Simulation summary

* Rh2Pd3Bi4 (P63/mmc): r2SCAN+rVV10 atomic volume 20.6 Å³ per atom
* orthorhombic MgZnNiPtS4 (No. 25): r2SCAN+rVV10 atomic volume 18.9 Å³ per atom
* MgVMo3N6 (P6322): DFT (r2SCAN) atomic volume 10.1 Å³ per atom
* orthorhombic vanadium nickel copper silicide V2NiCuSi2 (No. 31): DFT (r2SCAN) atomic volume 12.4 Å³ per atom
* monoclinic lutetium indium phosphide Lu2In3P5 (No. 6): r2SCAN+rVV10 atomic volume 23.5 Å³ per atom
* GaP3N6 (P21): r2SCAN+rVV10 atomic volume 10.8 Å³ per atom
* rhombohedral YBi2SbTe6 (No. 166): r2SCAN+rVV10 atomic volume 34.4 Å³ per atom
* monoclinic yttrium bismuth hafnium oxide YBiHfO5 (No. 14), spin polarization neglected: r2SCAN+rVV10 atomic volume 14.2 Å³ per atom